Computed values

Compound  Case  Theory  Remark  Initial-state part of the P 2p3/2 shift (relative to P bonded to 3 O and C in gaseous BuPO3H2, after adding the adsorbate-free surface's work function) [eV]
bare TiN(100) surface  P atom (in C4H10O3P; bonded to 3 O and C) of reacted BuPO3H2 (split into C4H10O3P (on Ti) and H (on Ti)), adsorbed at a surface density of 0.56 × 10¹⁴ per cm²  r2SCAN ΔSCF on r2SCAN+rVV10 geometries  not checked against measurements; other products may be lower  -0.90